r2SCAN on r2SCAN+rVV10 geometries gives a C atom (in CH2O; bonded to 2 H and O, and to Co of the surface) of the adsorbed product of the step OMe* → H2C=O* + H* (earlier: OMe is adsorbed alone) on bare Co(0001) (coverage 1.19 per nm²) (remark: the product may have lower forms) a Bader charge on C in the ground state of 0.37 e, a Bader charge of C with the core hole (hole charge included) of -0.55 e and a Bader electrons gained by the adsorbate upon core-hole creation (overestimates the charge transfer) of 0.89. r2SCAN with a full core hole predicts that an O atom (neighbours Ga at 1.89 Å (which has 5 O), Zn at 2.05 Å (4 O), Zn at 2.10 Å (5 O), In at 2.19 Å (4 O)) in a-InGaZnO4 model prepared by cooling at 3 K/ps (quenched structure 7, no defects, broadening of 1 eV, energy axis shifted so the ZnO peak matches experiment) (remark: not checked against measurements; a learned potential made the glass) has a maximum cross-section σ_max of the 1st of 2 O K-edge absorption peaks of 1.19 Mb and an O K-edge XAS intensity at the top of peak 2 of 2 (as a cross section) of 0.53 Mb.